Within MS0, monoclinic Sr$_{2}$Ca$_{4}$SeTe$_{5}$ in No. 12 (-2% uniaxial strain along [010]) is found to have a calculated VBM–CBM gap of 2.08 eV.
Mo3Mg in Pm-3n was studied in HISS, where its calculated VBM–CBM gap equals 0.00 eV.
monoclinic C$_{13}$H$_{11}$Br$_{2}$N$_{2}$Sb in No. 8 (+2% biaxial strain in the (001) plane, other dimensions held) was studied in GGA-PBEsol, where its calculated VBM–CBM gap equals 1.95 eV.
Within r²SCAN, InBiSb2O8 in I-4 is found to have a calculated VBM–CBM gap of 2.20 eV.
Within WC, Pb2ZrO4 in I4/mmm (at 12 GPa) is found to have a calculated VBM–CBM gap of 1.69 eV.
cubic BaSrPbRuO$_{6}$ in No. 216 was studied in r2SCAN+rVV10 (remark: not the ground state), where its calculated VBM–CBM gap equals 0.00 eV.
Within HSE, cubic Ca$_{6}$Al$_{2}$O in No. 225 (on the lattice of Ca6In2O) is found to have a calculated VBM–CBM gap of 0.00 eV.
MnAuCoGe in F-43m (on the lattice of MnRhCoGe) was studied in HSE, where its calculated VBM–CBM gap equals 0.00 eV.
Within optB86b-vdW+SOC, MnCoTiSi2 in I-4m2 is found to have a calculated VBM–CBM gap of 0.00 eV.
Within r²SCAN, orthorhombic Zn$_{3}$Sn$_{5}$ in No. 47 is found to have a calculated VBM–CBM gap of 0.00 eV.
orthorhombic FeSnPb in No. 46 (on the lattice of RuSnPb) was studied in HSE, where its calculated VBM–CBM gap equals 0.00 eV.
Within GGA-PBEsol, orthorhombic W$_{5}$Co in No. 65 (-1.5% uniaxial strain along [100]) is found to have a calculated VBM–CBM gap of 0.00 eV.
tetragonal Sr$_{2}$CaSnO in No. 123 (on the lattice of Sr2PbSnO) was studied in r²SCAN, where its calculated VBM–CBM gap equals 0.00 eV.
Within r²SCAN, rhombohedral Ga$_{5}$N$_{2}$PSb$_{2}$ in No. 160 is found to have a calculated VBM–CBM gap of 0.00 eV.
Ca2RuO4 in Cmce (at 16 GPa) was studied in MS-PBEl, where its calculated VBM–CBM gap equals 0.00 eV.
Within LDA, orthorhombic Nb$_{2}$TiN$_{3}$ in No. 71 is found to have a calculated VBM–CBM gap of 0.00 eV.